Simulation summary

1. CuZn3 (I4/mmm, no. 139), in the Au3Cu lattice: r2SCAN (remark: without LO-TO splitting) highest zone-center phonon frequency 117 cm⁻¹
2. Mg4OTe3 (R3m, no. 160): PBEsol mean electron effective mass 0.19 electron masses
3. InV3C2 (P6_3/mmc, no. 194): HSE06 calculated band gap 0.00 eV
4. AuInSb2 (Pmm2): LDA formation energy 0.08 eV per atom
5. AlCuAuZr (F-43m, no. 216), in the ZrNiCuAl lattice: SOGGA11 density of states within about 0.2 eV of the Fermi level 0.339 states/eV per atom
6. HfZrTa2Si2 (I4mm): r2SCAN lattice constant a 3.831 Å, lattice constant c 14.65 Å, density 10.62 g/cm³, mean distance to the nearest neighbour 2.739 Å
7. Pb2Co2ScCa (P-3m1, no. 164): r2SCAN+rVV10 density of states within about 0.2 eV of the Fermi level 0.672 states/eV per atom
8. ordered K0.5Na0.5AgTe (P-3m1, no. 164): MACE-MPA-0 (machine-learned potential) volume 29.2 Å³ per atom
9. Al2GaAs3 (Immm, no. 71): HSE06 (remark: without LO-TO splitting) highest zone-center phonon frequency 237 cm⁻¹
10. Zn6S5Te (Cm, no. 8), +2% [010] uniaxial strain: DD-RSH-CAM calculated smallest direct gap 2.382 eV
11. Al3Rh2Ta (P4/mmm, no. 123): PBEsol bulk modulus 191 GPa
12. InCo7 (Fm-3m, no. 225): LDA bulk modulus 227 GPa
13. Mg2Sn4S5Se (Pmm2), on the lattice of Mg2Pb4S5Se: optB88-vdW+U calculated smallest direct gap 0.777 eV
14. CuNiRuTa (Pmmm, no. 47), ε_biax = -2.4% in the (001) plane: HSE06 lowest optical phonon at the zone centre (negative if imaginary) 124.8 cm⁻¹
15. gallium antimonate (GaSbO4) (C2/m, no. 12): r2SCAN density 5.703 g/cm³, mean distance to the nearest neighbour 1.898 Å, lattice constant a 12.40 Å, lattice constant b 3.864 Å, lattice constant c 6.502 Å, β of the conventional cell 107.2 ° [experimental value: GaSbO4 (tetragonal, P42/mnm): density 6.57 g/cm³ (powder, from lattice parameters, X-ray density)]
16. 3R-CuScO2, -2.4% [0001] uniaxial strain: vdW-DF-cx energy relative to the unstrained cell 7.165 meV/atom, uniaxial stress, positive in tension -7.365 GPa